First-principles data

## Cr2VSe4 (chromium vanadium selenide) (No. 12)
r²SCAN and HSE06 results
wavenumber of the most intense infrared band: 259 cm^-1
intensity of the strongest IR band: 359 km/mol
sum of IR intensities: 1044 km/mol
highest polar longitudinal optical phonon frequency: 296 cm^-1